Calculated properties

* SrV₁₀O₁₅ [Cmce], +3% [010] uniaxial strain, lateral dimensions fixed: PBEsol (remark: without LO-TO splitting) top optical phonon 708 cm-1
* L12 TiPd3 [Pm-3m], -2.4% biaxial strain in the (111) plane: r²SCAN (remark: without LO-TO splitting) top optical phonon 251 cm-1
* β-strontium disilicide [I4₁/amd]: PET-OMat-S (machine-learned potential) (remark: without LO-TO splitting) top optical phonon 416 cm-1
* Ru₂As₃Bi [Pm]: PET-MAD-S 1.6 (machine-learned potential) (remark: without LO-TO splitting) top optical phonon 321 cm-1
* Zr₂Cu₃Ga [Fmmm]: MACE-MPA-0 (machine-learned potential) (remark: without LO-TO splitting) top optical phonon 216 cm-1
* MnFeHfGa2 [I-4m2]: LDA (remark: without LO-TO splitting) top optical phonon 307 cm-1
* CuAlW₂O₈ [P-3m1]: PBEsol (remark: without LO-TO splitting) top optical phonon 991 cm-1
* Au₂In₂Sb [P3m1]: PET-OMAD-S (machine-learned potential) (remark: without LO-TO splitting) top optical phonon 144 cm-1
* SnHBr₃ [P6₃]: r²SCAN+D3(BJ) (remark: without LO-TO splitting) top optical phonon 1986 cm-1
* MnAu₅ [C2/m]: PET-OMat-S (machine-learned potential) (remark: without LO-TO splitting) top optical phonon 154 cm-1
* Pb2GeI6 [R-3m]: r²SCAN+rVV10 (remark: without LO-TO splitting) top optical phonon 164 cm-1
* ordered Cs₀.₅Rb₀.₅LiTe [P4mm]: MACE-MPA-0 (machine-learned potential) (remark: without LO-TO splitting) top optical phonon 286 cm-1
* In₃As₂Sb [P31m]: PET-OMat-S+D3(BJ) (machine-learned potential) (remark: without LO-TO splitting) top optical phonon 218 cm-1
* C₂H₂N₂S [Pnma], at 2 gigapascals: r²SCAN+D3(BJ) (remark: without LO-TO splitting) top optical phonon 3480 cm-1
* PtNi₂Si₄ [R-3m]: GFN1-xTB (tight binding) (remark: without LO-TO splitting) top optical phonon 289 cm-1
* Hf₂V₃N₅ [P-6m2]: SevenNet-l3i5 (machine-learned potential) (remark: without LO-TO splitting) top optical phonon 805 cm-1
* C₂₀H₂₀AsF₆O₄S₁₂ [P-1], at 3 gigapascals: rVV10 (remark: without LO-TO splitting) top optical phonon 3117 cm-1
* Ag5Cu2 [I4/mmm]: PBEsol (remark: without LO-TO splitting) top optical phonon 218 cm-1
* AuPd₅Sn₆ [P-3m1]: PET-OMat-S (machine-learned potential) (remark: without LO-TO splitting) top optical phonon 196 cm-1
* Co₅PtNi₂ [I4/mmm]: PET-OMat-S (machine-learned potential) (remark: without LO-TO splitting) top optical phonon 243 cm-1
* Ni₅Ag₄ [I4/mmm]: EAM (force field) (remark: without LO-TO splitting) top optical phonon 218 cm-1
* Ca₂ScIn₉ [I4/mmm]: SevenNet-l3i5 (machine-learned potential) (remark: without LO-TO splitting) top optical phonon 152 cm-1
* C48H20Cl4 [P-1], at 2 GPa: r²SCAN+D3(BJ) (remark: without LO-TO splitting) top optical phonon 3304 cm-1
* Fe3Co4Ga [P4/mmm]: MACE-MPA-0 (machine-learned potential) (remark: without LO-TO splitting) top optical phonon 275 cm-1